First-principles data

We ran GGA-PBEsol on a single Mo adatom on Cu(111) with Ta in a quarter of its top layer (remark: not checked against measurements; the adatom is metastable, as it's lower once it enters or rearranges the surface; the adatom is partly embedded, or the surface buckles under it; functionals disagree on its spin; the added element's arrangement is assumed) and found that its lowest hopping diffusion barrier is 0.394 eV and its adatom–substrate atom exchange barrier is 0.538 eV. When a single Ru adatom on Mo(110) with Bi in a quarter of its top layer is calculated with r2SCAN+rVV10 (remark: not checked against measurements; the adatom is metastable, as it's lower once it enters or rearranges the surface; it may sink or react before it hops; the adatom is partly embedded, or the surface buckles under it; the added element's arrangement is assumed), the lowest hopping diffusion barrier is 1.308 eV and the adatom–substrate atom exchange barrier is 0.184 eV. We ran r2SCAN+rVV10 on a single Mn adatom on Si(100)-(2×1), with one Cl on each dimer atom (remark: this method missed its lab check on barriers; the adatom is metastable, as it's lower once it enters or rearranges the surface; it may sink or react before it hops; may depend on the cell and k-mesh; assumes that the spin changes freely along the path) and found that its lowest hopping diffusion barrier is 0.418 eV. When a single Ru adatom on a pseudomorphic Au monolayer on Ru(0001) is calculated with RPBE (remark: not checked against measurements; the added element's arrangement is assumed), the lowest hopping diffusion barrier is 0.220 eV. When an isolated Pt atom on a single WSe2 layer is calculated with GGA-PBEsol (remark: the same calculation in r2SCAN+rVV10 missed its lab check on barriers), the lowest hopping diffusion barrier is 0.628 eV. We ran r2SCAN+rVV10 on a single Ru adatom on the Co(0001) surface whose outermost layer is one-quarter Sn (remark: not checked against measurements; the added element's arrangement is assumed) and found that its lowest hopping diffusion barrier is 0.763 eV and its adatom–substrate atom exchange barrier is 1.343 eV. We ran RPBE on Rh/ZrN(100) (single adatom, bare surface) (remark: the same calculation in r2SCAN+rVV10 missed its lab check on barriers; the program warned about an electronic state) and found that its lowest hopping diffusion barrier is 0.766 eV. When a single Cu adatom on the Ta(110) surface whose outermost layer is one-quarter Ni is calculated with GGA-PBEsol (remark: not checked against measurements; the added element's arrangement is assumed), the lowest hopping diffusion barrier is 0.616 eV and the adatom–substrate atom exchange barrier is 0.720 eV. When a single Pt adatom on bare β-Mo2N(001) is calculated with RPBE (remark: the same calculation in r2SCAN+rVV10 missed its lab check on barriers), the lowest hopping diffusion barrier is 1.591 eV and the Ea for hopping along the second-fastest diffusion direction is 1.603 eV. We ran GGA-PBEsol on Os/Os(0001), single adatom (remark: the same calculation in r2SCAN+rVV10 missed its lab check on barriers) and found that its lowest hopping diffusion barrier is 0.801 eV. When a single Ru adatom on the W(110) surface whose outermost layer is one-quarter Pt is calculated with r2SCAN+rVV10 (remark: not checked against measurements; the added element's arrangement is assumed), the lowest hopping diffusion barrier is 1.202 eV and the adatom–substrate atom exchange barrier is 1.017 eV. We ran RPBE on P/TiN(100) (single adatom, bare surface) (remark: the same calculation in r2SCAN+rVV10 missed its lab check on barriers; the program warned about an electronic state) and found that its lowest hopping diffusion barrier is 1.194 eV.